First-principles data

We ran r2SCAN meta-GGA on a (110)-oriented surface of NbV4CrAu2 (#115) and found that its surface energy γ is 2.4 J/m^2.
We ran r2SCAN+rVV10 on the (01-15) surface of Ac2MgAgSbAs2 (R3m) (remark: may be polar) and found that its surface energy γ is 0.7 J/m^2.
When a (001)-oriented surface of Ca15CrMn2Bi6N6 (#123) is calculated with r2SCAN+rVV10, the surface energy γ is 1.0 J/m^2.
We ran r2SCAN meta-GGA on a (10-11)-oriented surface of Zr6MnRu3Zn2O2 (#166) and found that its surface energy γ is 1.9 J/m^2.
When a (12-1)-oriented surface of Mn2Fe5 (#2) is calculated with r2SCAN meta-GGA, the surface energy γ is 2.1 J/m^2.
When a (013)-oriented surface of MnTh2N3 (#71) is calculated with DFT (PBEsol), the surface energy γ is 1.6 J/m^2.
We ran r2SCAN+rVV10 on a (11-20)-oriented surface of wurtzite mercury selenide and found that its surface energy γ is 0.3 J/m^2.
When a (110)-oriented surface of Li2NiO2 (#36) is calculated with r2SCAN+U, the surface energy γ is 1.0 J/m^2.